Computed values

Compound, Symmetry, Case, experimental value, Functional, Remark, Result
sample of ZnTe grown at 1000 °C (anion share 0.25) with 10^19.3 As and 10^18.8 Cl dopant atoms per cubic centimeter, -, -, -, VASP (PBEsol), -, log10 of the holes per cm³ 19.16; log10 of the solubility per cm³ 20.47; supersaturation 0.224 eV
orthorhombic Rh2Te, Cmcm, -, "Rh2Te (phase not stated): band gap = 0 eV (a metal, no gap)", r2SCAN meta-GGA, -, computed band gap 0.0 eV
TiSiSe, I4/mmm, -, -, r2SCAN+rVV10, -, volume 17 Å³ per atom
cubic OsTcZr2, Fm-3m, -, -, r2SCAN meta-GGA, -, net magnetic moment 0.0 μB per atom
tetragonal AlBa2KTe4, I-42m, face: (0 0 1), -, "PET-OMat, on slabs that it relaxed and DFT didn't", -, "mean surface energy of the equilibrium shape, from slabs that a learned potential alone relaxed 0.25 J/m²; share of the equilibrium shape on its main form of face, from slabs that a learned potential alone relaxed 28 %; flatness of the equilibrium shape, from slabs that a learned potential alone relaxed 1.27; elongation of the equilibrium shape, from slabs that a learned potential alone relaxed 1; sphericity of the equilibrium shape, from slabs that a learned potential alone relaxed 0.96; share of the equilibrium shape on {001}, from slabs that a learned potential alone relaxed 12 %"
monoclinic Cr3VB4, Cm, -, -, r2SCAN meta-GGA, -, formation energy -0.5 eV per atom
TlAl4As3S2, I41md, -, -, r2SCAN+rVV10, -, formation energy -0.7 eV per atom
ScBe2, P6/mmm, (10-11) surface, -, r2SCAN meta-GGA, -, work function 3.4 eV
tetragonal SnZnCdF6, P-421m, -, -, r2SCAN meta-GGA, -, density 5.27 g/cm³; cohesive energy 3.67 eV/atom
Be2PO3(BO3), P21, -, -, G0W0@r2SCAN, -, least direct gap by G0W0 from r2SCAN 9.80 eV; excess of the least direct gap over the band gap by G0W0 from r2SCAN 0.04 eV
vacancy-ordered double perovskite rubidium hexabromoplatinate(IV), Fm-3m, -, -, HSE06 hybrid DFT, -, computed band gap 2.1 eV
threefold vacancy beside Zr and Al in polar HfO2 at Δμ(O) = −4.4 eV, -, -, -, "Our DFT code (r2SCAN, Freysoldt)", Fermi level 2 eV below the conduction edge, formation energy 2.57 eV
orthorhombic Cd2Ni7B7, Cmcm, -, -, r2SCAN meta-GGA, -, volume 10 Å³ per atom
tetragonal Au4Sc3Na2, I4/mmm, -, -, r2SCAN+rVV10, -, net magnetic moment 0.0 μB per atom
rock salt nickel monohydride, -, compare: elements, -, DFT (PBEsol), -, band gap in PBEsol 0.00 eV
Ta2Sb, P4/nmm, (001) surface, -, r2SCAN meta-GGA, -, surface energy 0.1 J/m²
TiN/HfO2 (1.2 nm)/SiO2 (0.4 nm) with 2 C and 1 N in the oxygen plane, -, -, -, PBEsol interface lineup with HSE06 oxide band edges, -, effective work function 4.47 eV
tetragonal IrNdSi, I41md, -, -, r2SCAN meta-GGA, -, density 9.63 g/cm³; energy above competing phases 39 meV/atom; states at Fermi level 0.41 per eV per atom
hexagonal Zn2Ni3Sr, P6/mmm, -, -, r2SCAN meta-GGA, -, density 7.10 g/cm³; energy above competing phases 13 meV/atom; cohesive energy 3.30 eV/atom; states at Fermi level 0.51 per eV per atom
tetragonal Al2ZnRe2Si, P4mm, -, -, r2SCAN meta-GGA, -, density 10.32 g/cm³; energy above competing phases 254 meV/atom; cohesive energy 4.87 eV/atom; states at Fermi level 0.62 per eV per atom
hexagonal Ga3W2Zr3B, P63/mcm, -, -, r2SCAN meta-GGA, -, net magnetic moment 0.0 μB per atom
orthorhombic ScCaNaBr6, Fdd2, -, -, r2SCAN+rVV10, -, net magnetic moment 0.0 μB per atom
tetragonal Ta2N3, P-4m2, compare: mixture, -, BEEF-vdW, -, formation energy in BEEF-vdW -0.959 eV per atom; spread of the formation energy over BEEF-vdW's ensemble 0.218 eV per atom; spread of the energy above the mixture of its competing phases 58 meV per atom; share of the ensemble in which it lies below the mixture of its competing phases 24 %
tetragonal In3Rh, P42/mnm, (111) surface, -, r2SCAN meta-GGA, -, surface energy 0.8 J/m²
"phosphorus-doped ZnTe with a dopant concentration of 10^17.4 cm⁻³, annealed at 400 °C after growth at 930 °C, an anion share of 0.5 and a hydrogen partial pressure of 10^0 bar", -, -, -, VASP (PBEsol with hybrid band edges), "in holes, at the solubility limit", log10 of the doping limit per cm³ 19.00
LaRhGe, Pmmn, -, -, HSE06 hybrid DFT, -, computed band gap 0.0 eV
tetragonal CoThSi3, I4mm, -, -, r2SCAN+rVV10, -, net magnetic moment 0.0 μB per atom
LaCuZnAs2, P3m1, -, -, r2SCAN meta-GGA, -, density 6.56 g/cm³; cohesive energy 3.86 eV/atom
alpha-hafnium nitride bromide, -, -, -, r2SCAN+rVV10, -, density 7.18 g/cm³; energy above competing phases 22 meV/atom; cohesive energy 6.25 eV/atom
12-micron film of 2H GaN doped to a level of 5 x 10^15 per cm³, -, -, -, Band-to-band tunnelling model with HSE06 gap and PBE momentum matrix elements, -, log10 of the tunnelling current at breakdown -19.9 A/cm²
"GaAs with Zn impurities at 10^19.15 cm⁻³, grown at 950 °C under conditions corresponding to 0.5 on a scale from anion-poor (0) to anion-rich (1)", -, -, -, HSE (33% exact exchange) defect energies in mass action, "in holes, at the solubility limit", log10 of the doping limit per cm³ 20.15
hexagonal PbPt, P6/mmm, -, -, DFT (PBE), -, density 13.75 g/cm³; cohesive energy 4.29 eV/atom; states at Fermi level 0.75 per eV per atom